First-principles data

monoclinic (P21/c) Hf0.5Zr0.5O2 with Ba on 3.12% of the cation sites and compensating vacancies on 1.56% of the O sites, clamped to the polar phase's (111) plane at -1% biaxial strain, in its own lowest orientation, one quasi-random Zr16Hf15BaO63 cell
functional: r²SCAN
remark: not checked against measurements; the monoclinic phase is strongly distorted
shortest pseudocubic lattice parameter: 5.094 angstrom
intermediate axis length of the pseudocubic unit cell: 5.182 angstrom
largest of the three pseudocubic cell lengths: 5.416 angstrom

antipolar o-ZrO2 (Pbca) with Ge substituted at 6.25% of the cation sites, -1% biaxial strain relative to the polar phase's (001) plane, lowest-energy orientation for this phase, one Zr30Ge2O64 SQS cell
functional: r2SCAN+rVV10
remark: not checked against measurements
shortest pseudocubic lattice parameter: 4.992 angstrom
intermediate axis length of the pseudocubic unit cell: 5.075 angstrom
largest of the three pseudocubic cell lengths: 5.243 angstrom